Task: estimate the r²SCAN result for NiCu4Zn3 (Immm).
Answer: average Bader charge of Ni -0.24 e, average Bader charge of Cu -0.09 e and average Bader charge of Zn 0.21 e

Q: What does r2SCAN+rVV10 give for Rb2Np2S5 (Cmce)?
A: The total magnetic moment per atom is 0.67 μ_B/atom.